When an ordered monolayer of the phosphonic acid C10H6F17O3P (R-PO(OH)2 → RPO3H* + H*, R = 1H,1H,2H,2H-perfluorodecyl, H* on a surface anion) on bare monoclinic ZrO2(-111) (3.38 molecules per nm², 3 per cell) is calculated with rev-vdW-DF2 (remark: protons moved, so the layer isn't quite the equation's product), the number of tail bonds in the gauche conformation is 0 per cell, the average number of bonds to the surface is 2 per molecule and the mean bonding distance between oxygen in the molecule and zirconium in the surface is 2.19 Å.
When the gas-phase reaction W(PF3)4 → W(PF3)3 + PF3 is calculated with a collision-limit estimate on ωB97M(2)//PBE0-D3(BJ) (remark: not checked against measurements), the upper bound on log10(k∞/s⁻¹) at 200 °C is -0.7, the upper bound on log10(k∞/s⁻¹) at 300 °C is 2.7 and the upper bound on log10(k∞/s⁻¹) at 400 °C is 5.1.
When bulk SnO2 (P42/mnm) in which Ti substitutes for 4.17 mol% of the Sn (dopant density 1.1×10²¹ cm⁻³) (periodically repeated neutral dopants, lattice constants fixed at the undoped r2SCAN values, no SOC) is calculated with TASK on r2SCAN geometries (remark: not checked against measurements), the ΔE_VBM (doped minus undoped, host cores aligned) is 0.038 eV, the fraction of spectral weight preserved at the valence band edge is 99 %, the Ti character of the VBM is 0.0 %, the doping-induced conduction band edge shift (aligned at the host cores) is 0.144 eV, the retained spectral weight at the conduction band minimum (CBM) is 95 % and the CBM weight on Ti is 0.6 %.
When polar orthorhombic Hf0.5Zr0.5O2 (space group 29) with a cation-site Ce fraction of 6.25% (+2% biaxially strained (001) film, disorder represented by a single Hf15Zr15Ce2O64 SQS, concerted polarization flip, polar and spacer layers exchanging roles) is calculated with LDA (remark: the same calculation in r2SCAN+rVV10 missed its lab check; real films switch at far lower fields), the E_c (intrinsic, max. path slope, forward) is 22.3 MV/cm and the intrinsic E_c from the steepest slope of the path (backward) is 25.3 MV/cm.
We ran ωB97M-V//PBE0-D3(BJ) on the gas-phase reaction SiCpF3 → SiF3 + Cp (remark: not checked against measurements) and found that its enthalpy of bond dissociation at 298 K is 348.5 kJ mol⁻¹, its Gibbs energy change on reaction at 298 K and 1 bar is 292 kJ mol⁻¹, its Gibbs energy change on reaction at 500 K and 1 bar is 253 kJ mol⁻¹ and its Gibbs energy change on reaction at 700 K and 1 bar is 215 kJ mol⁻¹.
When the gas-phase reaction AlEt3(NCMe) → AlEt3 + MeCN (NCMe: acetonitrile) is calculated with a collision-limit estimate on ωB97M(2)//PBE0-D3(BJ) (remark: not checked against measurements), the upper bound on log10(k∞/s⁻¹) at 200 °C is 9.4, the upper bound on log10(k∞/s⁻¹) at 300 °C is 10.8 and the upper bound on log10(k∞/s⁻¹) at 400 °C is 11.8.
We ran transition-state theory with Eckart tunneling on r2SCAN-D4//ωB97X-D3(BJ) on the gas-phase protolysis Si(CH3)3(N(CH3)2) + HCOOH → Si(CH3)3(OCHO) + HN(CH3)2 (remark: the same calculation in ωB97M-V missed its lab check on rates; overstated, as the saddle lies below the reactants) and found that its log10 k at 100 °C (high-pressure limit, k in cm³ molecule⁻¹ s⁻¹) is -17.0, its log10 k at 200 °C (high-pressure limit, k in cm³ molecule⁻¹ s⁻¹) is -16.8, its log10 k at 300 °C (high-pressure limit, k in cm³ molecule⁻¹ s⁻¹) is -16.6 and its log10 k at 400 °C (high-pressure limit, k in cm³ molecule⁻¹ s⁻¹) is -16.4.
We ran binary-encounter-Bethe (BEB) theory on Hartree-Fock orbitals with an ωB97M-V threshold on gaseous NbCl4(SMe) (name: tetrachloro(methanethiolato)niobium) (remark: not checked against measurements; Hartree-Fock's electronic state may differ from DFT's) and found that its 10 eV total electron ionisation (EI) cross-section is 0.0497 Å², its 12 eV total electron ionisation (EI) cross-section is 0.455 Å², its 15 eV total electron ionisation (EI) cross-section is 2.46 Å², its 20 eV total electron ionisation (EI) cross-section is 7.80 Å², its 30 eV total electron ionisation (EI) cross-section is 14.9 Å² and its 50 eV total electron ionisation (EI) cross-section is 20.6 Å².
When a N(O)-V(Ga) pair in β-Ga2O3 in C2/m (charge state +3, 4-fold coordinated Ga site and 3-fold coordinated O site, C1 symmetry but close to Cs) is calculated with HSE06 at r2SCAN's lattice (remark: the defect's name may not fit its relaxed structure), the average distance between the defect N atom and 3 neighboring O atoms is 1.322 Å.
We ran r2SCAN ΔSCF on a Ga atom (with a share of the trapped electrons; neighbours O at 1.89, 1.90 and 1.99 Å; nearest metal Zn at 2.58 Å; 1.32 Å from the defect) at an O vacancy (charge 0; the missing O was bonded to 2 Ga and 1 Zn; nearest metals Ga at 1.3 Å, Zn at 1.9 Å, Ga at 2.5 Å, Ga at 3.1 Å and Zn at 3.4 Å) in amorphous InGaZnO4 (remark: not checked against measurements; a learned potential made the glass) and found that its Ga 2p XPS binding energy shift vs. the mean over Ga atoms in the defect-free film is -0.87 eV.
When wurtzite AlN with Zn on 8.33% of the cation sites and Si on 8.33% of the cation sites ((0001) film at +2% biaxial strain, one quasi-random Al40Zn4Si4N48 cell, single domain) is calculated with PBEsol (remark: not checked against measurements), the elastic stiffness coefficient c11 (Voigt notation) is 334 GPa, the elastic stiffness coefficient c12 (Voigt notation) is 108 GPa, the elastic stiffness coefficient c13 (Voigt notation) is 104 GPa, the elastic stiffness coefficient c33 (Voigt notation) is 296 GPa and the elastic stiffness coefficient c44 (Voigt notation) is 112 GPa.
We ran HISS on an In vacancy with added 2 H near the interface of amorphous HfO2 on amorphous In3GaZn2O8 (3.2 Å into the amorphous In3GaZn2O8 from interface 1) (remark: one site in one model; the glass itself may hold the carrier; the passivant doesn't stay bonded at the defect; includes a wider rearrangement of the stack; the same calculation in HSE06 missed its lab check) and found that its +2/+1 CTL referenced to the VBM of amorphous In3GaZn2O8 is 0.67 eV.